First-principles data

With r²SCAN+rVV10, we obtain for the removal of one surface atom as AlO(g) on RuAl (110) surface, bare before adsorption, with 23.9 × 10¹⁴ O atoms/cm² adsorbed (1.00 nm² cell) (remark: not checked against measurements; a rebuilt layer, which a real surface needn't reach; an upper bound; r2SCAN+rVV10's magnetism here may be an artefact) a lowest-energy removal cost among the sites examined, any ligands taken off the surface of 7.71 eV.
With r²SCAN+rVV10, we obtain for the removal of one surface atom as H2O(g) on rearranged form of amorphous SiO2 with OH, after adsorbing 0.7 HCl per nm² (1.45 nm² cell) (remark: not checked against measurements; an upper bound; one patch of a glass that a learned potential made) a lowest-energy removal cost among the sites examined, any ligands taken off the surface of 0.69 eV.
Calculations on the removal of one surface atom as H2O(g) on fluorinated α-Al2O3(0001), with 15.3 bridging F per nm², after adsorbing 1.5 HF per nm² (1.37 nm² cell) with rev-vdW-DF2//r²SCAN+rVV10 (remark: not checked against measurements; a rebuilt layer, which a real surface needn't reach; an upper bound) yield a lowest-energy removal cost among the sites examined, any ligands taken off the surface of 0.86 eV.
Calculations on the removal of one surface atom as SiH2(g) on Si(110) with a full top-site H termination (one H per top Si atom) after adsorbing 6.4 H per nm² (1.25 nm² cell) with HSE06//r²SCAN+rVV10 (remark: not checked against measurements; a rebuilt layer, which a real surface needn't reach; an upper bound) yield a lowest-energy removal cost among the sites examined, any ligands taken off the surface of 2.61 eV.
Calculations on the removal of one surface atom as AlCl3(g) on initially clean Al(110) after adsorption of 13.3 Cl atoms per nm² (0.90 nm² cell) with r²SCAN+rVV10 (remark: not checked against measurements; a rebuilt layer, which a real surface needn't reach; an upper bound) yield a lowest-energy removal cost among the sites examined, any ligands taken off the surface of 0.91 eV.
With rev-vdW-DF2//r²SCAN+rVV10, we obtain for the removal of one surface atom as AlCl3(g) on AlN(0001) with every outermost Al singly capped (NH2:NH3 = 3:1), following NH2 → Cl ligand exchange at 9.0 nm⁻² (1.00 nm² cell) (remark: not checked against measurements; an upper bound; the polar slab has an unscreened field) a lowest-energy removal cost among the sites examined, any ligands taken off the surface of 4.35 eV.
Calculations on the removal of one surface atom as Ti(g) on formerly bare TiN(100) after exchanging 2.8 N per nm² for Cl at 3 Cl per N (0.71 nm² cell) with RPBE//r²SCAN+rVV10 (remark: not checked against measurements; a rebuilt layer, which a real surface needn't reach; an upper bound) yield a lowest-energy removal cost among the sites examined, any ligands taken off the surface of 6.25 eV.
Calculations on the removal of one surface atom as Ru(g) on initially bare Ru(0001), after adsorbing 4.0 H per nm² (0.76 nm² cell) with r²SCAN+rVV10 (remark: not checked against measurements; an upper bound) yield a lowest-energy removal cost among the sites examined, any ligands taken off the surface of 8.44 eV.
Calculations on the removal of one surface atom as CuBr2(g) on initially clean Cu(110) after adsorption of 5.6 Br atoms per nm² (0.72 nm² cell) with RPBE//r²SCAN+rVV10 (remark: not checked against measurements; an upper bound) yield a lowest-energy removal cost among the sites examined, any ligands taken off the surface of 3.03 eV.
Calculations on the removal of one surface atom as InF(g) on initially bare InP(110), after adsorbing 4.1 HF per nm² (1.47 nm² cell) with r²SCAN+rVV10 (remark: not checked against measurements; a rebuilt layer, which a real surface needn't reach; an upper bound) yield a lowest-energy removal cost among the sites examined, any ligands taken off the surface of 3.15 eV.
With rev-vdW-DF2//r²SCAN+rVV10, we obtain for the removal of one surface atom as HfBr4(g) on amorphous HfO2 with 6.7 OH per nm², after replacing 5.0 OH per nm² by Br (1.20 nm² cell) (remark: not checked against measurements; a rebuilt layer, which a real surface needn't reach; an upper bound; one patch of a glass that a learned potential made) a lowest-energy removal cost among the sites examined, any ligands taken off the surface of 6.16 eV.
With r²SCAN+rVV10, we obtain for the removal of one surface atom as H2O(g) on rearranged OH-terminated amorphous InGaZnO4 after adsorption of 1.7 HF/nm² (1.16 nm² cell) (remark: not checked against measurements; a rebuilt layer, which a real surface needn't reach; an upper bound; one patch of a glass that a learned potential made) a lowest-energy removal cost among the sites examined, any ligands taken off the surface of 2.13 eV.
With HSE06//r²SCAN+rVV10, we obtain for the removal of one surface atom as TiF4(g) on initially bare anatase TiO2(101) surface at an adsorbed HF coverage of 7.8 nm⁻² (1.16 nm² cell) (remark: not checked against measurements; a rebuilt layer, which a real surface needn't reach; an upper bound) a lowest-energy removal cost among the sites examined, any ligands taken off the surface of 2.91 eV.
Calculations on the removal of one surface atom as GeO(g) on O-modified H:Si0.5Ge0.5(100)-(2×1) (19.6 O adsorbed per nm², initially one H per dimer atom) (1.23 nm² cell) with HSE06//r²SCAN+rVV10 (remark: not checked against measurements; a rebuilt layer, which a real surface needn't reach; an upper bound; one random arrangement of the alloy) yield a lowest-energy removal cost among the sites examined, any ligands taken off the surface of 2.37 eV.
With HSE06//r²SCAN+rVV10, we obtain for the removal of one surface atom as ZnCl2(g) on initially clean (10-10) facet of wurtzite-phase ZnO with HCl adsorbed to an areal density of 8.9 × 10¹⁴ cm⁻² (1.34 nm² cell) (remark: not checked against measurements; a rebuilt layer, which a real surface needn't reach; an upper bound) a lowest-energy removal cost among the sites examined, any ligands taken off the surface of 1.46 eV.
Calculations on the removal of one surface atom as H2O(g) on initially bare bixbyite In2O3(111), after adsorbing 3.4 HBr per nm² (1.78 nm² cell) with HSE06//r²SCAN+rVV10 (remark: not checked against measurements; an upper bound) yield a lowest-energy removal cost among the sites examined, any ligands taken off the surface of 0.57 eV.